Calculated properties

SevenNet-l3i5+D3(BJ) (machine-learned potential) predicts that InAl5SbAs5 (space group Pmm2) has a lowest ω_opt(Γ) (< 0 if imaginary) of 39.41 cm^-1.

GGA-PBEsol predicts that SiC (space group P-3m1, no. 164) has a lowest ω_opt(Γ) (< 0 if imaginary) of 153.5 cm^-1.

MACE-MPA-0 (machine-learned potential) predicts that Ta5CN4 (space group R-3m, no. 166) has a lowest ω_opt(Γ) (< 0 if imaginary) of -61.54 cm^-1.

SevenNet-0 (machine-learned potential) gives Nb2Pd3Ag (space group P4mm, no. 99) a lowest ω_opt(Γ) (< 0 if imaginary) of 72.69 cm^-1.

EAM (force field) gives Fe3Pd4 (space group R3, no. 146) a lowest ω_opt(Γ) (< 0 if imaginary) of 112.6 cm^-1.

PET-OMAD-S (machine-learned potential) predicts that CaScAuSe3 (space group P21/m) has a lowest ω_opt(Γ) (< 0 if imaginary) of 35.09 cm^-1.

MACE-MPA-0 (machine-learned potential) predicts that Rb2KHg3Bi2 (space group R-3m, no. 166) has a lowest ω_opt(Γ) (< 0 if imaginary) of -29.98 cm^-1.

SevenNet-l3i5 (machine-learned potential) predicts that TaCoNi2 (space group I4/mmm, no. 139) has a lowest ω_opt(Γ) (< 0 if imaginary) of 125.6 cm^-1.

HSE predicts that ScRh4In3 (space group R-3m, no. 166) has a lowest ω_opt(Γ) (< 0 if imaginary) of 100.5 cm^-1.

MACE-MPA-0 (machine-learned potential) gives MoPdSi (space group Pnma) (remark: doubtful: it relaxed to a cell whose proportions differ from the given one's by over 8%) a lowest ω_opt(Γ) (< 0 if imaginary) of 87.88 cm^-1.

r²SCAN gives Rb3KCd2Pb2 (space group Pm, no. 6) a lowest ω_opt(Γ) (< 0 if imaginary) of 34.67 cm^-1.

GGA-PBEsol predicts that Ta3Mo5 (space group Imm2, no. 44) has a lowest ω_opt(Γ) (< 0 if imaginary) of 93.20 cm^-1.

MACE-MPA-0 (machine-learned potential) predicts that HfV3C3Si (space group R3m) has a lowest ω_opt(Γ) (< 0 if imaginary) of 100.1 cm^-1.

MACE-MPA-0 (machine-learned potential) predicts that Ta2Ag3 (space group I4/mmm, no. 139) has a lowest ω_opt(Γ) (< 0 if imaginary) of 51.81 cm^-1.

PET-OMat-S (machine-learned potential) predicts that Fe6IrSi (space group R-3m) has a lowest ω_opt(Γ) (< 0 if imaginary) of 125.1 cm^-1.

MACE-MPA-0 (machine-learned potential) gives Ca4Ni4Al (space group C2/m, no. 12) a lowest ω_opt(Γ) (< 0 if imaginary) of 93.32 cm^-1.